Calculated properties

crystal; space group; theory; result
La3Ag11; Immm; r2SCAN; "bare plasma frequency ω_pl 3.50 eV; Fermi velocity v_F (rms) 4.41 ×10⁵ m/s; product of resistivity and mean free path 19.5 ×10⁻¹⁶ Ω m²; lowest free-carrier plasma energy 2.94 eV; max. plasma freq. 4.36 eV; resistivity × MFP along the best axis 13.2 ×10⁻¹⁶ Ω m²"
intermetallic Sr2Au3In4Ga; #115; r2SCAN; "bare plasma frequency ω_pl 5.16 eV; Fermi velocity v_F (rms) 7.87 ×10⁵ m/s; product of resistivity and mean free path 15.1 ×10⁻¹⁶ Ω m²; lowest free-carrier plasma energy 3.90 eV; max. plasma freq. 5.68 eV; resistivity × MFP along the best axis 12.2 ×10⁻¹⁶ Ω m²"
barium phosphide (Ba5P9); #43; r²SCAN+rVV10; "bare plasma frequency ω_pl 1.05 eV; Fermi velocity v_F (rms) 2.55 ×10⁵ m/s; product of resistivity and mean free path 121 ×10⁻¹⁶ Ω m²; lowest free-carrier plasma energy 0.72 eV; max. plasma freq. 1.26 eV; resistivity × MFP along the best axis 88.4 ×10⁻¹⁶ Ω m²"
La3Pd4In7; C2/m; r2SCAN; "bare plasma frequency ω_pl 2.99 eV; Fermi velocity v_F (rms) 3.88 ×10⁵ m/s; product of resistivity and mean free path 23.8 ×10⁻¹⁶ Ω m²; lowest free-carrier plasma energy 2.25 eV; max. plasma freq. 3.86 eV; resistivity × MFP along the best axis 15.4 ×10⁻¹⁶ Ω m²"
V2Rh3Pd; Cmmm; r2SCAN; "bare plasma frequency ω_pl 4.38 eV; Fermi velocity v_F (rms) 3.87 ×10⁵ m/s; product of resistivity and mean free path 10.9 ×10⁻¹⁶ Ω m²; lowest free-carrier plasma energy 3.81 eV; max. plasma freq. 4.99 eV; resistivity × MFP along the best axis 8.99 ×10⁻¹⁶ Ω m²"
intermetallic HfZr5Co6; #71; r2SCAN; "bare plasma frequency ω_pl 4.48 eV; Fermi velocity v_F (rms) 5.03 ×10⁵ m/s; product of resistivity and mean free path 13.1 ×10⁻¹⁶ Ω m²; lowest free-carrier plasma energy 4.41 eV; max. plasma freq. 4.52 eV; resistivity × MFP along the best axis 12.8 ×10⁻¹⁶ Ω m²"
platinum boride (Pt4B); #129; r2SCAN; "bare plasma frequency ω_pl 6.28 eV; Fermi velocity v_F (rms) 6.30 ×10⁵ m/s; product of resistivity and mean free path 8.40 ×10⁻¹⁶ Ω m²; lowest free-carrier plasma energy 3.78 eV; max. plasma freq. 7.22 eV; resistivity × MFP along the best axis 6.52 ×10⁻¹⁶ Ω m²"
strontium gold germanide (SrAu4Ge3); #123; r2SCAN; "bare plasma frequency ω_pl 5.29 eV; Fermi velocity v_F (rms) 8.15 ×10⁵ m/s; product of resistivity and mean free path 14.8 ×10⁻¹⁶ Ω m²; lowest free-carrier plasma energy 4.25 eV; max. plasma freq. 5.74 eV; resistivity × MFP along the best axis 12.6 ×10⁻¹⁶ Ω m²"
Nb4Ge2C; #55; r2SCAN; "bare plasma frequency ω_pl 3.00 eV; Fermi velocity v_F (rms) 3.32 ×10⁵ m/s; product of resistivity and mean free path 21.6 ×10⁻¹⁶ Ω m²; lowest free-carrier plasma energy 2.60 eV; max. plasma freq. 3.56 eV; resistivity × MFP along the best axis 18.5 ×10⁻¹⁶ Ω m²"
RuRhSn4; I4/mcm; r2SCAN; "bare plasma frequency ω_pl 4.27 eV; Fermi velocity v_F (rms) 5.63 ×10⁵ m/s; product of resistivity and mean free path 16.4 ×10⁻¹⁶ Ω m²; lowest free-carrier plasma energy 3.41 eV; max. plasma freq. 4.65 eV; resistivity × MFP along the best axis 14.1 ×10⁻¹⁶ Ω m²"
Sc4Co3; R-3m; r2SCAN; "bare plasma frequency ω_pl 2.14 eV; Fermi velocity v_F (rms) 2.98 ×10⁵ m/s; product of resistivity and mean free path 34.9 ×10⁻¹⁶ Ω m²; lowest free-carrier plasma energy 2.10 eV; max. plasma freq. 2.16 eV; resistivity × MFP along the best axis 33.4 ×10⁻¹⁶ Ω m²"
ordered Sr2.5Ca0.5Ag; #71; r2SCAN; "bare plasma frequency ω_pl 2.73 eV; Fermi velocity v_F (rms) 4.02 ×10⁵ m/s; product of resistivity and mean free path 27.8 ×10⁻¹⁶ Ω m²; lowest free-carrier plasma energy 2.55 eV; max. plasma freq. 2.83 eV; resistivity × MFP along the best axis 25.7 ×10⁻¹⁶ Ω m²"
intermetallic MnNi2PdPt; #11; r2SCAN; "bare plasma frequency ω_pl 4.56 eV; Fermi velocity v_F (rms) 3.84 ×10⁵ m/s; product of resistivity and mean free path 12.3 ×10⁻¹⁶ Ω m²; lowest free-carrier plasma energy 4.38 eV; max. plasma freq. 4.67 eV; resistivity × MFP along the best axis 11.4 ×10⁻¹⁶ Ω m²"
barium lanthanum tantalum oxide (Ba4LaTa10O30); #44; r2SCAN; "bare plasma frequency ω_pl 1.70 eV; Fermi velocity v_F (rms) 3.93 ×10⁵ m/s; product of resistivity and mean free path 70.9 ×10⁻¹⁶ Ω m²; lowest free-carrier plasma energy 1.04 eV; max. plasma freq. 2.30 eV; resistivity × MFP along the best axis 40.5 ×10⁻¹⁶ Ω m²"
scandium hafnium tantalum carbide (ScHfTa2C4); #10; r2SCAN; "bare plasma frequency ω_pl 5.45 eV; Fermi velocity v_F (rms) 8.38 ×10⁵ m/s; product of resistivity and mean free path 14.1 ×10⁻¹⁶ Ω m²; lowest free-carrier plasma energy 5.40 eV; max. plasma freq. 5.50 eV; resistivity × MFP along the best axis 13.8 ×10⁻¹⁶ Ω m²"
intermetallic VFe2Pd; #123; r2SCAN; "bare plasma frequency ω_pl 4.35 eV; Fermi velocity v_F (rms) 4.15 ×10⁵ m/s; product of resistivity and mean free path 11.9 ×10⁻¹⁶ Ω m²; lowest free-carrier plasma energy 4.29 eV; max. plasma freq. 4.38 eV; resistivity × MFP along the best axis 11.6 ×10⁻¹⁶ Ω m²"
intermetallic Fe3Co2Ga3; #160; r2SCAN; "bare plasma frequency ω_pl 5.42 eV; Fermi velocity v_F (rms) 5.36 ×10⁵ m/s; product of resistivity and mean free path 11.6 ×10⁻¹⁶ Ω m²; lowest free-carrier plasma energy 4.29 eV; max. plasma freq. 5.91 eV; resistivity × MFP along the best axis 9.68 ×10⁻¹⁶ Ω m²"
Mg5Pt2Ga5; C2/m; r2SCAN; "bare plasma frequency ω_pl 5.31 eV; Fermi velocity v_F (rms) 8.40 ×10⁵ m/s; product of resistivity and mean free path 15.6 ×10⁻¹⁶ Ω m²; lowest free-carrier plasma energy 4.56 eV; max. plasma freq. 5.93 eV; resistivity × MFP along the best axis 13.0 ×10⁻¹⁶ Ω m²"
intermetallic Sc2TaRh9; #123; r2SCAN; "bare plasma frequency ω_pl 5.06 eV; Fermi velocity v_F (rms) 4.19 ×10⁵ m/s; product of resistivity and mean free path 9.08 ×10⁻¹⁶ Ω m²; lowest free-carrier plasma energy 4.77 eV; max. plasma freq. 5.20 eV; resistivity × MFP along the best axis 8.47 ×10⁻¹⁶ Ω m²"
intermetallic Ca3In2Ga3; #63; r2SCAN; "bare plasma frequency ω_pl 2.80 eV; Fermi velocity v_F (rms) 5.47 ×10⁵ m/s; product of resistivity and mean free path 35.4 ×10⁻¹⁶ Ω m²; lowest free-carrier plasma energy 2.26 eV; max. plasma freq. 3.55 eV; resistivity × MFP along the best axis 22.2 ×10⁻¹⁶ Ω m²"
intermetallic LaPd2Al3; #191; r2SCAN; "bare plasma frequency ω_pl 5.42 eV; Fermi velocity v_F (rms) 6.90 ×10⁵ m/s; product of resistivity and mean free path 12.4 ×10⁻¹⁶ Ω m²; lowest free-carrier plasma energy 5.04 eV; max. plasma freq. 5.60 eV; resistivity × MFP along the best axis 11.2 ×10⁻¹⁶ Ω m²"
intermetallic Zn4GaSn; #216; r2SCAN; "bare plasma frequency ω_pl 10.02 eV; Fermi velocity v_F (rms) 14.1 ×10⁵ m/s; product of resistivity and mean free path 7.21 ×10⁻¹⁶ Ω m²"
intermetallic Rh6AuGa5; #65; r2SCAN; "bare plasma frequency ω_pl 4.05 eV; Fermi velocity v_F (rms) 6.18 ×10⁵ m/s; product of resistivity and mean free path 21.7 ×10⁻¹⁶ Ω m²; lowest free-carrier plasma energy 3.88 eV; max. plasma freq. 4.21 eV; resistivity × MFP along the best axis 20.7 ×10⁻¹⁶ Ω m²"
intermetallic Y2Ir4ZnGa3; #115; r2SCAN; "bare plasma frequency ω_pl 3.75 eV; Fermi velocity v_F (rms) 4.91 ×10⁵ m/s; product of resistivity and mean free path 17.7 ×10⁻¹⁶ Ω m²; lowest free-carrier plasma energy 3.01 eV; max. plasma freq. 4.06 eV; resistivity × MFP along the best axis 15.2 ×10⁻¹⁶ Ω m²"
RhGe4P4; P1; r2SCAN; "bare plasma frequency ω_pl 3.10 eV; Fermi velocity v_F (rms) 4.41 ×10⁵ m/s; product of resistivity and mean free path 25.1 ×10⁻¹⁶ Ω m²; lowest free-carrier plasma energy 2.61 eV; max. plasma freq. 3.57 eV; resistivity × MFP along the best axis 20.8 ×10⁻¹⁶ Ω m²"
intermetallic VWRuPt; #47; r2SCAN; "bare plasma frequency ω_pl 6.66 eV; Fermi velocity v_F (rms) 5.94 ×10⁵ m/s; product of resistivity and mean free path 6.98 ×10⁻¹⁶ Ω m²; lowest free-carrier plasma energy 6.50 eV; max. plasma freq. 6.83 eV; resistivity × MFP along the best axis 6.21 ×10⁻¹⁶ Ω m²"
intermetallic Mg4Pd; #88; r2SCAN; "bare plasma frequency ω_pl 5.19 eV; Fermi velocity v_F (rms) 7.89 ×10⁵ m/s; product of resistivity and mean free path 15.4 ×10⁻¹⁶ Ω m²; lowest free-carrier plasma energy 4.95 eV; max. plasma freq. 5.66 eV; resistivity × MFP along the best axis 13.4 ×10⁻¹⁶ Ω m²"
intermetallic La5Pd2In; #140; r2SCAN; "bare plasma frequency ω_pl 1.97 eV; Fermi velocity v_F (rms) 2.37 ×10⁵ m/s; product of resistivity and mean free path 32.1 ×10⁻¹⁶ Ω m²; lowest free-carrier plasma energy 1.87 eV; max. plasma freq. 2.02 eV; resistivity × MFP along the best axis 31.1 ×10⁻¹⁶ Ω m²"
La2FePtSi4; Amm2; r2SCAN; "bare plasma frequency ω_pl 2.17 eV; Fermi velocity v_F (rms) 2.32 ×10⁵ m/s; product of resistivity and mean free path 26.6 ×10⁻¹⁶ Ω m²; lowest free-carrier plasma energy 1.89 eV; max. plasma freq. 2.47 eV; resistivity × MFP along the best axis 22.6 ×10⁻¹⁶ Ω m²"
lanthanum nickel germanide (La4Ni3Ge); #25; r2SCAN; "bare plasma frequency ω_pl 2.26 eV; Fermi velocity v_F (rms) 2.50 ×10⁵ m/s; product of resistivity and mean free path 27.1 ×10⁻¹⁶ Ω m²; lowest free-carrier plasma energy 1.79 eV; max. plasma freq. 2.82 eV; resistivity × MFP along the best axis 17.7 ×10⁻¹⁶ Ω m²"
Y2RhB6; Pbam; r2SCAN; "bare plasma frequency ω_pl 2.27 eV; Fermi velocity v_F (rms) 2.33 ×10⁵ m/s; product of resistivity and mean free path 24.8 ×10⁻¹⁶ Ω m²; lowest free-carrier plasma energy 2.01 eV; max. plasma freq. 2.53 eV; resistivity × MFP along the best axis 20.9 ×10⁻¹⁶ Ω m²"
intermetallic Sr2RhIrAl4; #38; r2SCAN; "bare plasma frequency ω_pl 4.05 eV; Fermi velocity v_F (rms) 5.59 ×10⁵ m/s; product of resistivity and mean free path 18.4 ×10⁻¹⁶ Ω m²; lowest free-carrier plasma energy 2.12 eV; max. plasma freq. 4.99 eV; resistivity × MFP along the best axis 12.7 ×10⁻¹⁶ Ω m²"